{"formula": "zinc-blende gallium phosphide", "sg": "F-43m", "case": "substitutional Hf impurity at the Ga site (HfGa), charge 0, spin 1/2, about D2 symmetry, nucleus: Ga with 4 P at 2.35 to 2.36 Å, 3.9 Å from the atom with the most spin, mean of 4 alike, the higher in isotropic coupling's size of 2 such", "xc": "DD-PBE0 on HSE06 geometries", "remark": "the isotropic part lacks core polarization", "Fermi contact term for ⁶⁹Ga [MHz]": 113, "Ga-69 dipolar hyperfine constant A_dip (A∥ = A_iso + 2A_dip) [MHz]": 1.92}
{"formula": "rhombohedral yttrium oxyfluoride", "sg": "R-3m", "case": "substitutional Fe impurity at the Y site (FeY)", "xc": "r2SCAN with HSE06 band edges", "remark": "this method missed its lab check on levels", "no-phonon line energy for hole trapping by the defect in charge state -1 [eV]": 3.95, "Franck-Condon shift d_FC for capture of a hole by a center of charge -1 [eV]": 1.20, "avg. phonon energy (h⁺ capture at q = -1) [meV]": 60, "Huang–Rhys factor S (lower bound, hole capture, q = -1)": 20.1, "crossing-point barrier for nonradiative multiphonon hole capture by the center in charge state -1 [eV]": 1.57, "PL band width W(300 K) for hole capture by the -1 state [eV]": 0.70}